First-principles data

r²SCAN run on minium (Pb3O4), Ir atom occupying a Pb lattice site (6-fold site), sublattice concentration 1/12 finished: computed gap between filled and empty levels = 0.129 eV